Calculated properties

1. gaseous IF5, name: iodine pentafluoride: ωB97X-D3(BJ) zero-point vibrational energy (ZPVE) 0.321 eV, harmonic wavenumber of the lowest-frequency vibration 189 1/cm, highest normal-mode frequency (harmonic) 723 1/cm
2. gaseous GeCl2(OEt), name: dichloro(ethoxo)germanium: ωB97X-D3(BJ) zero-point vibrational energy (ZPVE) 2.007 eV
3. gaseous GaMe3(OH2)⁺, doublet, cation of: aquatrimethylgallium: ωB97X-D3(BJ) zero-point vibrational energy (ZPVE) 3.548 eV
4. gaseous SF3Cl⁻, doublet, anion of: chlorotrifluorosulfur: ωB97X-D3(BJ) zero-point vibrational energy (ZPVE) 0.206 eV, harmonic wavenumber of the lowest-frequency vibration 90 1/cm, highest normal-mode frequency (harmonic) 681 1/cm
5. gaseous IrF3(NH2)⁺, triplet, cation of: amidotrifluoroiridium: ωB97X-D3(BJ) (remark: a ground state's spin is unsure) zero-point vibrational energy (ZPVE) 0.898 eV, harmonic wavenumber of the lowest-frequency vibration 84 1/cm, highest normal-mode frequency (harmonic) 3507 1/cm
6. gaseous SiMe3F⁺, doublet, cation of: fluorotrimethylsilane: ωB97X-D3(BJ) zero-point vibrational energy (ZPVE) 3.020 eV
7. gaseous IrH(PF3)3, name: hydridotris(trifluorophosphine)iridium: ωB97X-D3(BJ) zero-point vibrational energy (ZPVE) 1.097 eV
8. gaseous SiCl(NMe2)2⁺, singlet, cation of: chlorobis(dimethylamido)silicon: ωB97X-D3(BJ) zero-point vibrational energy (ZPVE) 4.661 eV
9. gaseous Ru(chd)(CO)3⁻, doublet, rearranged, anion of: tricarbonyl(1,3-cyclohexadiene)ruthenium: ωB97X-D3(BJ) zero-point vibrational energy (ZPVE) 4.032 eV
10. gaseous Os(OH)3⁻, singlet, anion of: trihydroxoosmium: ωB97X-D3(BJ) (remark: a ground state's spin is unsure) zero-point vibrational energy (ZPVE) 1.133 eV, harmonic wavenumber of the lowest-frequency vibration 176 1/cm, highest normal-mode frequency (harmonic) 3715 1/cm
11. gaseous Ta(OH)2⁺, triplet, cation of: dihydroxotantalum: ωB97X-D3(BJ) (remark: a ground state's spin is unsure) zero-point vibrational energy (ZPVE) 0.714 eV, harmonic wavenumber of the lowest-frequency vibration 113 1/cm, highest normal-mode frequency (harmonic) 3892 1/cm
12. gaseous GaMeCl, name: chloro(methyl)gallium: ωB97X-D3(BJ) zero-point vibrational energy (ZPVE) 0.991 eV, harmonic wavenumber of the lowest-frequency vibration 65 1/cm, highest normal-mode frequency (harmonic) 3187 1/cm
13. gaseous Ru(CO)3(N2)⁻, doublet, anion of: tricarbonyl(dinitrogen)ruthenium: ωB97X-D3(BJ) zero-point vibrational energy (ZPVE) 0.856 eV
14. gaseous RhH(chd)⁻, doublet, anion of: (1,3-cyclohexadiene)hydridorhodium: ωB97X-D3(BJ) zero-point vibrational energy (ZPVE) 3.491 eV
15. gaseous SiH2Cl2⁺, doublet, cation of: dichlorosilane (DCS): ωB97X-D3(BJ) zero-point vibrational energy (ZPVE) 0.546 eV, harmonic wavenumber of the lowest-frequency vibration 237 1/cm, highest normal-mode frequency (harmonic) 2399 1/cm
16. gaseous SiMe2(NH2)2⁺, doublet, cation of: diaminodimethylsilane: ωB97X-D3(BJ) zero-point vibrational energy (ZPVE) 3.445 eV
17. gaseous Mo(C2H4)(CO)4, name: tetracarbonyl(ethylene)molybdenum: ωB97X-D3(BJ) zero-point vibrational energy (ZPVE) 2.386 eV
18. gaseous TaF2(OH), name: difluoro(hydroxo)tantalum: ωB97X-D3(BJ) zero-point vibrational energy (ZPVE) 0.441 eV, harmonic wavenumber of the lowest-frequency vibration 104 1/cm, highest normal-mode frequency (harmonic) 4016 1/cm
19. gaseous Cr(acac)⁺, quintet, cation of: (acetylacetonato)chromium: ωB97X-D3(BJ) zero-point vibrational energy (ZPVE) 3.098 eV
20. gaseous TeS2⁺, doublet, rearranged, cation of: tellurium disulfide: ωB97X-D3(BJ) zero-point vibrational energy (ZPVE) 0.076 eV
21. gaseous Sb(SiMe3)2⁻, singlet, anion of: bis(trimethylsilyl)antimony: ωB97X-D3(BJ) zero-point vibrational energy (ZPVE) 6.082 eV
22. gaseous GeMe2(tBu)⁻, singlet, anion of: (tert-butyl)dimethylgermanium: ωB97X-D3(BJ) zero-point vibrational energy (ZPVE) 5.227 eV
23. gaseous Ni(CO)2(NCMe)⁺, doublet, cation of: (acetonitrile)dicarbonylnickel: ωB97X-D3(BJ) zero-point vibrational energy (ZPVE) 1.704 eV
24. gaseous Hf(OMe)4(OH2)⁺, doublet, cation of: aquatetramethoxohafnium: ωB97X-D3(BJ) zero-point vibrational energy (ZPVE) 5.131 eV